Formula & Case & Functional & Remark & Relative TS energy (reference: neutral dangling bond alone + H2 gas + hole at Ev of GaAs) [eV] \\
\hline
near-interface As dangling bond back-bonded to three Ga atoms in HfO2/GaAs(110) & 1.2 Å into the GaAs from interface 2, the lower (110) face of GaAs against HfO2, total charge +1, reaction: among the atoms of As-H + H on an anion, a step that breaks As-H and O-H and forms As-H and As-H & HISS & one path at one site in one model; a more direct path may be much lower; not checked against measurements & 0.85 \\